Calculated properties

DFT-r2SCAN gives Zr2Ni5Ir (Pbam) a reflectivity at 450 nm of 62 %, a reflectivity at 550 nm of 61 %, a reflectivity at 633 nm of 62 % and a reflectivity at 650 nm of 61 %. DFT-r2SCAN predicts that Mg2TaAlB8 (P6/mmm) has a reflectivity at 450 nm of 39 %, a reflectivity at 550 nm of 44 %, a reflectivity at 633 nm of 49 % and a reflectivity at 650 nm of 50 %. r2SCAN+rVV10 predicts that La4As3Te (Pmmm) has a reflectivity at 450 nm of 32 %, a reflectivity at 550 nm of 32 %, a reflectivity at 633 nm of 32 % and a reflectivity at 650 nm of 32 %. DFT-r2SCAN predicts that NiRh5Ga4 (P4/mmm) has a reflectivity at 450 nm of 53 %, a reflectivity at 550 nm of 53 %, a reflectivity at 633 nm of 55 % and a reflectivity at 650 nm of 56 %.